Calculated properties

Q: What does optB88-vdW//rev-vdW-DF2 give for SiF3I* dissociation into SiF3* and I* on the Si-terminated C49-TiSi2(021) surface (a < c < b) (remark: the same calculation in rev-vdW-DF2 missed its lab check)?
A: The intrinsic activation energy of the surface step, from the adsorbed reactant is 0.30 eV and the energy of the activated complex relative to the reactant in the gas phase is -0.10 eV.

Task: estimate the DFT (r2SCAN) result for planar-constrained hexagonal h-Al0.67Sc0.33N with 8.33% of the cations replaced by La (clamped to the wurtzite phase's (0001) plane at 0% biaxial strain, one quasi-random Al28Sc16La4N48 cell) (remark: the same calculation in HSE06 missed its lab check).
Answer: computed E_gap (counting any defect levels) 1.57 eV

Task: estimate the ωB97M-V//ωB97X-D3(BJ) result for gaseous Rh(iPr-amd)(CO)2 (name: dicarbonyl(N,N'-diisopropylacetamidinato)rhodium) (remark: not checked against measurements).
Answer: VIE 7.38 eV, adiabatic ionisation energy 7.03 eV, electron affinity (adiabatic) 0.31 eV and anion VDE 1.28 eV

Q: What does B3LYP-D4/C-PCM give for the aqueous cleavage of the Si-O bond of Si(OH)3-OC2H5 (a cluster model of deposited SiO2) by HF2⁻ (3 further explicit waters, etchant at 1 mol/L, associative path) (remark: this method missed its lab check)?
A: The free energy difference at 25 °C between the two points that fix the ωB97M-V barrier (upper minus lower) is 55.9 kJ mol⁻¹.

Task: estimate the ωB97M-V//r2SCAN+rVV10 result for SiH3(NiPr2) adsorbed on a bare AlN(10-10) slab (coverage 1.08 per nm², reacted: split into SiC6H16N (on Al and N) and H (on Al), 1 Si-H bond opened) (remark: not checked against measurements; other products may be lower).
Answer: ΔE_ads, reactive, from the gas phase (exothermic < 0) -3.87 eV

Q: What does r2SCAN-D4//ωB97X-D3(BJ) give for the gas-phase dissociative ionization e⁻ + IrCl2Br → IrClBr⁺ + Cl + 2 e⁻ (remark: not checked against measurements; a ground state's spin is unsure)?
A: The thermochemical onset at 0 K is 12.32 eV.

Q: What does r2SCAN+rVV10 give for antipolar Pbca-ZrO2 with 3.12% of the host cations replaced by calcium and 1.56% of the oxygen sites left vacant to compensate (clamped to the polar phase's (111) plane at -2% biaxial strain, in its own lowest orientation, one quasi-random Zr31CaO63 cell)?
A: The cell volume divided by the number of cation sites is 33.19 Å³ and the mean biaxial stress (tension positive) is -6.8 GPa.

Task: estimate the ωB97X-D3(BJ) result for gaseous BH(OH) (name: hydrido(hydroxo)boron).
Answer: harmonic wavenumber of normal mode 1 of 6 in order of increasing frequency 743 cm^-1, harmonic wavenumber of normal mode 2 of 6 in order of increasing frequency 872 cm^-1, harmonic wavenumber of normal mode 3 of 6 in order of increasing frequency 1097 cm^-1, harmonic wavenumber of normal mode 4 of 6 in order of increasing frequency 1355 cm^-1, harmonic wavenumber of normal mode 5 of 6 in order of increasing frequency 2584 cm^-1 and harmonic wavenumber of normal mode 6 of 6 in order of increasing frequency 3870 cm^-1

Task: estimate the harmonic transition-state theory on r2SCAN+rVV10//rev-vdW-DF2 result for the conversion of the adsorbates Al(CH3CH(CH2)CH3)3 and CuI into the adsorbates Al(CH3CH(CH2)CH3)3I and Cu on θ-CuAl2(001) terminated by aluminum (remark: the same calculation in rev-vdW-DF2 missed its lab check on barriers; the surface itself rearranges; only an estimate, as no saddle converged; further bonds break past the saddle).
Answer: log₁₀(k_−1/s⁻¹), reverse step, per site with θ = 1 for each reacting adsorbate, T = 300 °C -1.6

Task: estimate the CCSD(T)//ωB97X-D3(BJ) result for the gas-phase ion-pair formation e⁻ + SnMeF → SnF⁺ + CH3⁻ + e⁻ (remark: not checked against measurements).
Answer: thermochemical onset at 0 K 9.61 eV

Task: estimate the DFT (r2SCAN) result for an O atom (bonded to 3 In and 1 Zn; to 3 In without the defect; 3.78 Å from the defect) at interstitial H (charge -1; as H on metal; nearest metals Zn at 1.6 Å, In at 2.1 Å, Ga at 2.7 Å, In at 2.8 Å and In at 3.3 Å) in amorphous In-Ga-Zn-O (In:Ga:Zn = 2:2:1) (remark: such values missed their lab check; a learned potential made the glass; usually not the lowest form at this charge; includes a lasting rearrangement of the glass).
Answer: ¹⁷O quadrupolar coupling constant C_Q -3.27 MHz and asymmetry parameter of the nuclear quadrupole interaction 0.73

Task: estimate the transition-state theory on optB88-vdW//r2SCAN+rVV10 result for MoOF4 adsorbed on a full inhibitor layer of aniline (bound by aniline → C6H6N* + ½ H2; 2.0 per nm²), less one molecule per cell, on W(110) (clean surface) (1.48 nm² cell, gas at 10 Pa) (remark: not checked against measurements; with estimated vibrations).
Answer: log10 θ_mol,eq (fractional, non-reactive) at 400 °C 0.0

Q: What does rev-vdW-DF2//r2SCAN+rVV10 give for the reaction O-AlMeCl* + H2O → O-AlCl(OH)* + CH4 (co-reactant's ligand exchange; following O-H* + AlMe2Cl → O-AlMeCl* + CH4; the grafted Al is bonded to one O and two OH of the surface) on α-phase Al2O3(0001) surface after hydroxylation, with an areal density of bridging OH of 15.3 nm⁻² (1.37 nm² cell) (remark: not checked against measurements)?
A: The E_ads of the unreacted molecule (negative = bound) is -0.63 eV, the overall reaction energy, from separated reactants to separated products is -1.81 eV, the reaction energy to the adsorbed product state, referenced to the separated reactants, before desorption is -1.98 eV and the energy required to desorb the gaseous product is 0.17 eV.

Q: What does rev-vdW-DF2 give for NbBr5 on Si-terminated NbSi2(10-12) (remark: some starts fell apart, so it may be short-lived)?
A: The d(Nb_ads–Si_surf), shortest is 2.55 Å, the shortest niobium-niobium bond from adsorbate to surface is 3.36 Å, the d(Br_ads–Nb_surf), shortest is 2.65 Å, the d(Br_ads–Si_surf), shortest is 2.36 Å and the length of the longest Nb-Br bond within the adsorbed species is 2.88 Å.

Q: What does HSE06 on r2SCAN geometries give for a Ga atom (neighbours O at 1.79, 1.83, 1.89 and 1.95 Å; nearest metal Zn at 2.82 Å; 3.06 Å from the defect) at an O vacancy (charge +2; the missing O was bonded to 1 In and 2 Ga; nearest metals In at 2.3 Å, Ga at 2.5 Å, Zn at 2.9 Å, Ga at 3.1 Å and Ga at 3.5 Å) in amorphous InGaZnO4 of low density (5.53 g/cm³) (remark: such values missed their lab check; a learned potential made the glass)?
A: The C_Q(⁷¹Ga) is -20.9 MHz and the asymmetry parameter of the nuclear quadrupole interaction is 0.46.

Q: What does DFT (r2SCAN) give for interstitial oxygen in amorphous indium gallium zinc oxide (In:Ga:Zn = 2:1:2) (charge 0, as a peroxide ion, with O bonded to Zn at 1.95 Å, In at 2.14 Å, and O bonded to In at 2.17 Å, In at 2.34 Å) (remark: a learned potential made the glass)?
A: The bond distance R_O–O is 1.524 Å, the wavenumber of the highest harmonic normal mode of the defect in a frozen host is 833 cm^-1 and the avg. Bader charge per atom of that O is -0.71 e.

Q: What does RPBE//rev-vdW-DF2 give for the reaction SiCl3N(C(CH3)(NCH(CH3)2))(CH(CH3)2)* → iPr-amd* + SiCl3* on Si-terminated CoSi2(111) (iPr-amd: N,N'-diisopropylacetamidinate) (remark: a lower path, on which other bonds change too, may exist)?
A: The energy of the activated complex relative to the reactant in the gas phase is 3.93 eV.

Q: What does r2SCAN+rVV10 give for wurtzite AlN with In on 41.7% of the cation sites (stress-free, one quasi-random Al28In20N48 cell, uniform polarization reversal through the layered hexagonal structure) (remark: this method missed its lab check; real films switch at far lower fields)?
A: The intrinsic coercive field from max. dE/dP along the path, forward switching is 35.4 MV/cm and the intrinsic coercive field from the maximum slope of the switching path, backward is 35.9 MV/cm.

Task: estimate the DFT-PBEsol result for a supported Co_6 cluster on bare RuO2(110) (lowest heaped or upright form) (remark: the slab's magnetism may be an artefact).
Answer: shortest Co-Co internuclear distance in the cluster 2.22 Å, shortest bond length to surface O 1.84 Å, Q_Bader of the cluster 2.52 e, μ_spin(cluster), Hirshfeld 11.4 Bohr magnetons and cluster–support adhesion energy, E_adh (gas-phase cluster fixed in the adsorbed geometry as reference, positive for binding) 12.54 eV

Task: estimate the r2SCAN+rVV10//rev-vdW-DF2 result for Cu(111) slab with an OH adsorbate layer (0.9 nm² cell) (remark: at best metastable in rev-vdW-DF2).
Answer: mean reaction energy per adsorbate for forming the adlayer from H2O(g) and H2(g), at 11.1 nm⁻² -0.10 eV

Q: What does r2SCAN on HSE06 geometries give for an oxygen–zirconium divacancy (V_O–V_Zr) in HfZrO4 in Pc (polar orthorhombic phase, Hf and Zr in alternate (001) planes, charge -3, spin 1/2, on the O site with 1 Hf and 2 Zr at a mean 2.11 Å, about C1 symmetry, nucleus: Hf with 7 O at 2.03 to 2.28 Å, 3.5 Å from the atom with the most spin) (remark: the isotropic part lacks core polarization)?
A: The ¹⁷⁷Hf Fermi contact hyperfine interaction is 25.1 MHz and the ¹⁷⁷Hf anisotropic hyperfine parameter b (A∥ = a + 2b) is 0.71 MHz.

Task: estimate the r2SCAN + T-matrix and Boltzmann transport result for a titanium atom occupying an indium lattice site in zincblende InAs (charge +1, no free-carrier scattering, 1e20 defects/cm³) (remark: this method missed its lab check on dopants that give free carriers; the host's gap nearly or wholly closes in this functional).
Answer: avg. phonon-defect scattering rate (ΔM only, f = 0.5 THz) 0.021 ns⁻¹, avg. phonon-defect scattering rate (ΔM only, f = 1 THz) 0.48 ns⁻¹, avg. phonon-defect scattering rate (ΔM only, f = 1.5 THz) 5.9 ns⁻¹ and avg. phonon-defect scattering rate (ΔM only, f = 2 THz) 25 ns⁻¹

Q: What does hybrid DFT (HSE06) give for oxygen vacancy (V_O) in amorphous indium zinc oxide with In:Zn = 1:5 (150-atom sample no. 1, Fermi level at the conduction band minimum, against ½O2) (remark: a learned potential made the glass; not checked against measurements)?
A: The formation energy at the most stable site in charge state 0 is 2.16 eV.

Task: estimate the HSE06-D3//r2SCAN+rVV10 result for XeF2 on dehydrated amorphous SiO2 with strained, exposed Si and 1.4 free OH/nm² (coverage 0.69 per nm², reacted: split into XeF (on O) and F (on Si), 1 Xe-F bond opened) (remark: the same calculation in r2SCAN+rVV10 missed its lab check; one small patch, and a learned potential made the glass; the surface is metastable, as it has a lower form; other products may be lower).
Answer: ΔE_ads, reactive, from the gas phase (exothermic < 0) -3.42 eV

Task: estimate the DFT (r2SCAN) result for an aluminum–carbon defect pair (Al_Si–C_Si) in beta-Si3N4 (charge -1, Cs symmetry, atom: the defect's C, with 4 N as neighbours).
Answer: ωE (stiffest axis, all other atoms clamped) 824 cm^-1, ν̃_E (intermediate-stiffness axis, all other atoms fixed) 751 cm^-1 and Einstein-oscillator wavenumber ν̃_E for one atom vibrating along its axis of smallest force constant in an otherwise rigid lattice 709 cm^-1

Task: estimate the LC-ωPBE-D3(BJ)/SMD//B3LYP-D4 with no outer waters result for the aqueous-phase ligand exchange between [WCl5(H2O)] and Cl⁻ yielding [WCl6]⁻ + H2O (remark: the same calculation in ωB97M-V/SMD missed its lab check; the method's mean absolute error on like measurements is 8.8 log units; a structure keeps a stray imaginary mode).
Answer: log10 of the complex formation constant at 25 °C 11.0

Task: estimate the r2SCAN+rVV10 on rescaled rev-vdW-DF2 geometries result for C out-diffusion at the Ir(111) surface (1.7 C atoms/nm², from its most stable site up to 2.15 Å deep to that on the surface).
Answer: overall activation barrier Ea (not ZPE-corrected) 0.32 eV

Task: estimate the r2SCAN+rVV10 result for the reaction Hf(NMe2)4 → Hf(NMe2)3* + NMe2* (Hf(NMe2)4 = tetrakis(dimethylamido)hafnium) at a full inhibitor layer of trimethoxy(propyl)silane (bound by Si(nPr)(OMe)3 → SiC6H15O3* + ½ H2; 1.8 per nm²) on Pt(111) (clean surface) (1.67 nm² cell) (remark: an unconfirmed saddle).
Answer: r‡(Hf–N) for the reacting atoms 2.57 Å and r‡(N–Pt) for the reacting atoms 2.63 Å

Task: estimate the rev-vdW-DF2 result for loss of one H from BH2OC(CH3)(CHC(CH3)(O))* to form BHOC(CH3)(CHC(CH3)(O))* and H* on cobalt (0001) (remark: not checked against measurements).
Answer: ΔrE for separately adsorbed species -0.25 eV

Q: What does transition-state theory on r2SCAN+rVV10 give for tricarbonyl(trimethylenemethane)ruthenium adsorbed on a full inhibitor layer of hexafluoroacetylacetone (enol) (bound by Hhfac → C5HO2F6* + ½ H2; 2.8 per nm²), less one molecule per cell, on clean (100)-oriented TiN surface (1.78 nm² cell) (remark: not checked against measurements; its electronic state is in doubt; with estimated vibrations)?
A: The Arrhenius E_des for intact molecular desorption at 250 °C is 0.71 eV, the log10 of the attempt frequency for molecular desorption in s⁻¹ at 250 °C is 17.6, the log10 of the rate coefficient for molecular desorption in s⁻¹ at 150 °C is 9.1, the log10 of the rate coefficient for molecular desorption in s⁻¹ at 250 °C is 10.7 and the log10 of the rate coefficient for molecular desorption in s⁻¹ at 350 °C is 11.8.

Q: What does DFT (r2SCAN) give for an O atom (bonded to 1 In, 1 Ga and 1 Zn at 1.82 to 2.17 Å) in amorphous In-Ga-Zn-O (In:Ga:Zn = 1:3:6) (defect-free, quenched sample 1) (remark: such values missed their lab check; a learned potential made the glass)?
A: The ¹⁷O quadrupolar coupling constant C_Q is 4.86 MHz and the asymmetry parameter of the nuclear quadrupole interaction is 0.25.

Task: estimate the PBE0-D3(BJ)//ωB97X-D3(BJ) result for the gas-phase dissociation WCl5(SMe) → WCl5 + SMe (remark: not checked against measurements).
Answer: dissociation energy at 0 K 1.45 eV